DFT results

crystal; symmetry; theory; volume [Å3/atom]
Ir12CoRu2; I4/m, no. 87; r2SCAN meta-GGA; 14.0
MgPtAs; F-43m, no. 216; PET-OMat-S (machine-learned potential); 19.2